DFT results

formula & symmetry & system & theory & remark & result \\
\hline
methylated a-SiO$_2$ slab modeling SiOCH, bearing 2.8 Si-CH$_3$ groups and 1.4 OH groups per nm² & - & reaction Ru(tmm)(CO)3 → Ru(tmm)(CO)2* + CO (Ru(tmm)(CO)3 = tricarbonyl(trimethylenemethane)ruthenium) at a full inhibitor layer of HCOOH (bound by HCOOH + OH* → CHO2* + H2O; 1.4 per nm²), 1.45 nm² of surface per supercell & r2SCAN+rVV10 & an unconfirmed saddle; one patch of a glass that a learned potential made; the slab may have a lower form & Bader charge of the reacting O atom at the transition state -1.67 e; Bader charge of the reacting Ru atom at the transition state 0.87 e; Bader charge of the reacting C atom at the transition state 1.13 e \\
amorphous InGaZnO$_4$ (a-InGaZnO$_4$) & - & In atom (bonded to 5 O at 2.06 to 2.34 Å), pristine, quenched model 1 & HSE06 on r2SCAN geometries & such values missed their lab check, which had only other elements; a learned potential made the glass & quadrupole coupling C_Q of ¹¹⁵In 260 MHz \\
clean (0001) facet of Ru & - & reaction Hf(NMe2)4 → C8H23HfN4* + H* (by C-H scission; Hf(NMe2)4 = tetrakis(dimethylamido)hafnium) at a full inhibitor layer of C6H6 (bound by C6H6 → C6H6*; 2.5 per nm²), supercell area 1.57 nm², p$_{gas}$ = 10 Pa & transition-state theory on optB88-vdW//r2SCAN+rVV10 & not checked against measurements; assumes that the H is carried off; includes a rearrangement of the surface; the inhibitors move aside, over an unknown barrier; with estimated vibrations & log10 of the net rate per site in s⁻¹, ignoring competing reactions (150 °C) -12.2; log10 of the net rate per site in s⁻¹, ignoring competing reactions (250 °C) -11.1; log10 of the net rate per site in s⁻¹, ignoring competing reactions (350 °C) -10.4 \\
CaRh6As4 & P-6m2 & r2SCAN structure & LAK + Boltzmann transport with a constant relaxation time & the same calculation in r2SCAN missed its lab check on Hall coefficients for a constant mean free path & ordinary weak-field Hall coefficient at 295 K (negative if electron-like) (field along a) -2.10 ×10⁻¹⁰ m³/C; ordinary weak-field Hall coefficient at 295 K (negative if electron-like) (field along c) 1.08 ×10⁻¹⁰ m³/C; ordinary weak-field Hall coefficient at 295 K (negative if electron-like) (averaged over directions) -1.04 ×10⁻¹⁰ m³/C \\
4H-CSi & P6$_3$mc, hexagonal & substitutional indium on the carbon site, 4H, hexagonal carbon site, -1 charge state, defect density 1e20 cm⁻³, electron-phonon scattering neglected, isotropic average & PBEsol (partly with r2SCAN force constants) + T-matrix and Boltzmann transport & the same calculation in r2SCAN missed its lab check on dopants that give free carriers; the defect's scattering is probably a little low; from a small supercell, whose images affect the defect strongly & lattice thermal conductivity at 200 K 187 W/(m K); lattice thermal conductivity at 400 K 104 W/(m K); lattice thermal conductivity at 600 K 76.7 W/(m K) \\
bare cubic TaN(100), distorted & - & C atom (in C3H9Si; bonded to 3 H and Si; C-Si 1.89 Å; one of 2 alike) of reacted SiMe3Cl (split into C3H9Si (on Ta) and Cl (on Ta)), coverage 0.65 per nm² & RPBE ΔSCF on r2SCAN+rVV10 geometries & not checked against measurements; the thin slab distorts; the surface is metastable, as it has a lower form; the slab is probably too thin, so it may be 0.4 eV off; other products may be lower & core-level C 1s binding-energy shift (relative to C bonded to 3 H and Si in gaseous SiMe3Cl, after adding the adsorbate-free surface's work function) -2.78 eV \\
adsorbate-free Si(001)-(2×1) & - & reaction SiHCl3(g) → SiCl3* + H* (dissociative adsorption) at neighbouring atoms of two dimers in one row (bare Ge and bare Ge), slab model with a 2.36 nm² lateral cell & rev-vdW-DF2//r2SCAN+rVV10 & not checked against measurements & adsorption energy before reaction (negative if bound) -0.43 eV \\
reaction [Ni(C$_3$H$_2$O$_4$)(H$_2$O)$_4$] + C$_3$H$_2$O$_4$²⁻ ⇌ [Ni(C$_3$H$_2$O$_4$)$_2$(H$_2$O)$_2$]²⁻ + 2 H$_2$O in aqueous solution & - & ligand, in any protonation state: malonate & PBE0-D3(BJ)/SMD//B3LYP-D4 with no outer waters & the same calculation in ωB97M-V/SMD missed its lab check; the method's mean absolute error on like measurements is 8.8 log units & log10 of the binding constant at 25 °C 9.6 \\